Simulation summary

According to r2SCAN, Ba₂PbTiO₆ [Fm-3m, #225] has a modulus of elasticity in shear of 90 GPa and a Young's modulus of 225 GPa.
According to r2SCAN, L12 Mg3In [Pm-3m] has a total magnetic moment per atom of 0.00 Bohr magnetons per atom.
At the r2SCAN level, Y₇V₈O₂₄ [P1, #1] shows a K0 of 196 GPa.
According to a learned potential, on a structure that the potential relaxed and DFT didn't, BaRuAs [P4/nmm, #129] has a volume after relaxation with a machine-learning interatomic potential instead of DFT of 27.81 Å³/atom, an E_f (MLIP energy and geometry, not DFT-relaxed) of -0.711 eV per atom and a ML-potential decomposition energy (negative if stable, structure relaxed by the potential and not by DFT) of 155 meV/atom.
At the HSE06 level, SiSe [Cmcm, #63] shows a computed minimum vertical gap between the valence and conduction bands of 1.12 eV and a computed Eg (with SOC) of 1.11 eV.
At the r2SCAN level, Na₂AuB₅O₉ [P2₁2₁2₁, #19] shows a K0 of 70 GPa.
According to HSE06, Ba₂InAlO₅ [P-6m2, #187] has a total magnetic moment per atom of 0.00 Bohr magnetons per atom.
According to r2SCAN, PtIn [C2/m, #12] has a volume of 18.9 Å³/atom.
According to r2SCAN, ZnBeS₂ [Pmc2₁, #26] has a K0 of 86 GPa.
According to DD-r2SCANH with spin-orbit coupling, HgPdO₂ [C2/m, #12] has a DD-r2SCANH minimum direct gap minus fundamental gap of 0.67 eV.
At the r2SCAN+U level, Ca₃V₅O₁₂ [R-3c, #167] shows a volume of 12.0 Å³/atom.
According to r2SCAN, NH₄Mg₃AlSi₃O₁₀(OH)₂ [P2₁, #4] has an enthalpy of formation of -2.36 eV per atom.
At the r2SCAN level, Hf₂NbC₃ [P-3m1, #164] shows a total magnetic moment per atom of 0.00 Bohr magnetons per atom.
According to r2SCAN, a neutral vacant O site (Va(O)) in Ag₃In₄O₈ [R-3m, #166] has a vacancy-induced Δμ_tot of 0.00 Bohr magnetons.
According to r2SCAN, Na₁₁CuC₁₂O₁₂N₁₂ [C2, #5] has a self-trapped hole (STH) binding energy of 1.16 eV and a depth of the hole polaron level of 2.17 eV.
According to r2SCAN, Ac₂TiO₅ [P2₁/c, #14] has a mass per unit volume of 7.14 g/cm^3, an energy relative to competing phases of 12 meV/atom and a cohesive energy of the solid of 6.88 eV per atom.